First-principles data

Formula	Symmetry	System	Theory	Result	experiment
ScGa2Al3N6	C2/m	-	PBE	lattice constant a 5.155 Å; lattice parameter b 8.948 Å; c-axis length 5.188 Å; density ρ 5.131 g/cm³; ⟨dNN⟩ 2.052 Å; β (conventional cell) 109.1 deg	-
MgO	Fm-3m	(001) surface, 4.3 Å film	PBE	electron affinity χ 1.97 eV	MgO (Fm-3m): electron affinity = 1 eV